First-principles data

## In3AlAs2Sb2 (Pmm2), neutral In-on-Sb antisite (next to 4 In), 32-atom cell
B1WC results
remark: doubtful
M_tot per cell: 0.001 μ_B

## K2NaGaI4 (#10), Se_{I} (next to 2 Ga, 3 K and 1 Na), 25% Se-doped
LDA results
remark: doubtful
M_tot per cell: 0.197 μ_B
largest on-site spin moment: 0.052 μ_B

## Yb4Rh7Sb6 (Im-3m), Co substituting for Rh (6-fold site), 1 in 14
GGA-PBEsol results
remark: doubtful
M_tot per cell: 1.522 μ_B

## Bi2Se2ClI (P3m1), S substituting for I, 1 in 4
mTASK results
M_tot per cell: 1.005 μ_B
largest on-site spin moment: 0.274 μ_B

## CsCrTe2 (#160), V_{Cs}^×, 28-atom host supercell
LDA results
remark: doubtful: the moment doesn't fit the electron count, so bands are partly filled on this k-mesh
M_tot per cell: 20.44 μ_B
largest on-site spin moment: 3.413 μ_B

## Ba3NiO4 (#167), Se_{Ni}, 1 out of 4
rMS-RPBEl results
M_tot per cell: 6 μ_B
largest on-site spin moment: 1.408 μ_B

## MgHOF (Pnma), P substituting for O, 1 in 8
GGA-PBEsol results
M_tot per cell: 1 μ_B

## shcherbinaite (V2O5), Pb_{V}, 1 out of 8
r2SCAN+rVV10 results
M_tot per cell: 1 μ_B
largest on-site spin moment: 0.860 μ_B

## InAl2P2As (#186), Ge_{As}, 1 out of 8
r²SCAN results
remark: doubtful: the moment doesn't fit the electron count, so bands are partly filled on this k-mesh
M_tot per cell: 0.556 μ_B
largest on-site spin moment: 0.122 μ_B

## CaCuF5 (#2), Na_{Ca}, 1 out of 4
HSE03 results
remark: not the ground state; doubtful: the cells may be in different spin or electronic states, so their differences needn't come from the stated change
M_tot per cell: 3 μ_B

## Ca2CdI6 (#12), V_{I}^× (next to 2 Ca and 1 Cd), 27-atom host supercell
r2SCAN+D3(BJ) results
M_tot per cell: 1 μ_B
largest on-site spin moment: 0.339 μ_B

## chalcopyrite CuGaS2, Ru_{Cu}, 1 out of 10
r²SCAN results
M_tot per cell: 3 μ_B
largest on-site spin moment: 1.876 μ_B

## TiVO4 (P-1), S substituting for O (site 3 of 4), 1 in 24
r²SCAN results
M_tot per cell: 6 μ_B
largest on-site spin moment: 0.784 μ_B

## K3NaFe2O8 (#164), Co_{Fe}, 1 out of 6
GGA-PBEsol results
M_tot per cell: 11 μ_B
largest on-site spin moment: 1.223 μ_B

## CuCdAlS3 (#8), V_{Cd}^×, 36-atom host supercell
optPBE-vdW results
remark: doubtful: the moment doesn't fit the electron count, so bands are partly filled on this k-mesh
M_tot per cell: 0.809 μ_B
largest on-site spin moment: 0.075 μ_B

## Mo2N3 (Cm), neutral C interstitial, 30-atom cell
r²SCAN results
M_tot per cell: 0.042 μ_B
largest on-site spin moment: 0.026 μ_B

## stibioclaudetite (SbAsO3), Si_{Sb}, 1 out of 8
r2SCAN+rVV10 results
M_tot per cell: 1 μ_B
largest on-site spin moment: 0.142 μ_B

## Cu2WO4 (P-1), Be substituting for Cu (site 1 of 5), 1 in 8
r²SCAN results
M_tot per cell: 1 μ_B

## Rb2NaHoF6 (#87), Y_{Ho}, 1 out of 4
r²SCAN results
M_tot per cell: 12 μ_B
largest on-site spin moment: 3.889 μ_B

## GdAlO3 perovskite (#62), Ni_{Al}, 1 out of 8
r²SCAN results
M_tot per cell: 57 μ_B
largest on-site spin moment: 6.928 μ_B

## Pd (#225), Re_{Pd}, 12.5% Re-doped
HSE results
remark: doubtful
M_tot per cell: 2.034 μ_B

## betaII-Li2MnSiO4, V_{O}^× (site 3 of 3), 32-atom host supercell
AM05+U results
M_tot per cell: 20 μ_B
largest on-site spin moment: 4.629 μ_B

## U3Pd3Sb4 (#220), Si_{Sb}, 1 out of 16
mTASK results
M_tot per cell: 25 μ_B
largest on-site spin moment: 2.260 μ_B

## In5GaAs2Sb4 (#8), Ti_{In} (site 2 of 5), 1 out of 15
vdW-DF results
remark: doubtful: the moment doesn't fit the electron count, so bands are partly filled on this k-mesh
M_tot per cell: 0.833 μ_B
largest on-site spin moment: 0.887 μ_B